Simulation summary

O at an interstitial site in low-density amorphous InGaZnO4, ρ = 5.53 g cm⁻³ (charge -2, as an oxide ion, with O bonded to Zn at 1.87 Å, Ga at 1.90 Å, In at 2.32 Å) was studied in DFT-r2SCAN (remark: a learned potential made the glass; a lower form exists), where its harmonic wavenumber of the highest localised defect vibration (host immobilised) equals 634 cm⁻¹ and its atoms-in-molecules (AIM) charge on that oxygen atom equals -1.29 e.